DFT results

(001) Ni<sub>7</sub>Fe<sub>5</sub> surface in C2/m, #12; DFT-r2SCAN; surface energy σ: 2.47 J m-2
(31-1) Sn<sub>2</sub>MnSr<sub>2</sub>O<sub>8</sub> surface in C2/m, #12; r2SCAN+U; surface energy σ: 0.87 J m-2